At the DD-PBE0 on HSE06 geometries level, a ruthenium atom occupying a zirconium lattice site in monoclinic zirconium(IV) oxide (P2_1/c, No. 14) (charge -1, spin 1/2, about C1 symmetry, nucleus: Ru with 6 O at 1.99 to 2.23 Å, part of the defect and with the most spin) (remark: transition-metal guests' couplings missed their lab check; the orbital term is left out, and may be large) shows an isotropic HFCC of ¹⁰¹Ru of 72.5 MHz and a b(¹⁰¹Ru) [A∥ = a + 2b] of 29.3 MHz.